LDA + Kubo-Greenwood on PBEsol geometries gives randomly distributed Nb_Al substitutional defects in cubic RuAl (space group Pm-3m) (mean over directions with stationary atoms, defect-to-lattice-site ratio 11.8:100, or 24% of the aluminum positions) a residual resistivity of 66.9 μΩ cm and a residual resistivity per defect concentration of 5.7 μΩ cm per % of sites.
r2SCAN + Kubo-Greenwood on PBEsol geometries predicts that randomly distributed Ag_Ti substitutional defects in orthorhombic TiSi<sub>2</sub> (space group Fddd) (mean over directions with stationary atoms, defect-to-lattice-site ratio 2.9:100, or 9% of the titanium positions) has a residual resistivity of 118 μΩ cm and a residual resistivity per defect concentration of 41 μΩ cm per % of sites.